DFT results

Crystal, Space group, Case, Method, Remark, Result
the aqueous cleavage of the Ge-Si bond of GeH3-SiH3 (a cluster model of SiGe) by F⁻, -, "3 further explicit waters, etchant at 1 mol/L, direct path with no adduct", ωB97M-V/C-PCM//B3LYP-D4, this method missed its lab check; ωB97M-V's barriers for Ge and SiGe are far above those from measured etch rates, maximum Gibbs energy rise from the reactants or any minimum to a later transition state at 25 °C 159.3 kJ mol⁻¹; log10 of the per-bond transition state theory rate in s⁻¹ at 25 °C in 1 M etchant -15.1
4H-carborundum, -, "Mg_{Si}-Si_{C} pair, 4H polytype, charge 0, C3v symmetry, local vibrational mode: the 2nd highest of 2, mostly of atoms other than the defect's Mg, 2-fold degenerate, in a phonon gap", PBEsol at r2SCAN's lattice, "its lab check passed, but had no case like this", ν_harm 632 cm-1
single O2 molecule in an interstitial position in amorphous InGaZnO4 cooled from the melt at 270 K/ps, -, "charge 0, as a triplet O2 molecule, with O bonded to no metal, and O bonded to In at 2.52 Å", r²SCAN, a learned potential made the glass, "O–O bond length 1.213 Å; highest local vibrational mode frequency of the defect (harmonic, frozen host) 1511 cm-1; mean QTAIM charge of those O atoms -0.07 e"
SiCl4 on clean GaAs(110), -, molecularly adsorbed at 0.74 per nm², r2SCAN+rVV10, "at best metastable, as a reacted form is lower in r2SCAN+rVV10", "Q_Bader(adsorbate), net -0.02 e; vacuum-level change caused by the adsorbate -0.30 eV"
MgO (magnesium monoxide), #225, "Zr_{Mg} center, charge-state-specific ground-state geometry", HSE, not checked against measurements, (+1/0) CTL above the VBM 5.86 eV; pressure coefficient of the energy separation from the VBM up to the (+1/0) level 6 meV/GPa; pressure coefficient of the energy separation from the (+1/0) level up to the CBM 58 meV/GPa
hydrogenated amorphous silicon nitride (SiN:H) with 20% H (modelled as Si44N62H26), -, "reaction Si-H + HBr → Si-Br + H2 of one molecule with one Si-H bond, at one 1.47 Å bond picked as typical, with the attacked Si bonded to 1 H and 3 N, and the leaving H to 1 Si", r2SCAN+rVV10, this method missed its lab check on reaction energies; the glass is a bond-switching model, Gibbs free energy of reaction at 25 °C with the byproduct released to the gas phase and each gas at 1 bar 0.35 eV; Gibbs free energy of reaction at 400 °C with the byproduct released to the gas phase and each gas at 1 bar 0.46 eV; Gibbs free energy of reaction at 900 °C with the byproduct released to the gas phase and each gas at 1 bar 0.57 eV
wz-GaN with a cation-site B concentration of 4.17%, -, "(0001) thin film under -2% biaxial strain, one quasirandom Ga46B2N48 supercell", r2SCAN+rVV10, -, average AIM (Bader) charge of Ga 1.67 e; average AIM (Bader) charge of B 2.23 e; average AIM (Bader) charge of N -1.70 e
SiCl3F(ads) → SiCl3(ads) + F(ads) on Si-terminated tetragonal WSi2(112), -, -, harmonic transition-state theory on RPBE//rev-vdW-DF2, "a lower path, on which other bonds change too, may exist; only an estimate, as no saddle converged; the reactant is unbound in this method, so this means little", log10 of the forward rate constant in s⁻¹ at 200 °C 0.4; log10 of the forward rate constant in s⁻¹ at 300 °C 2.5; log10 of the forward rate constant in s⁻¹ at 400 °C 4.0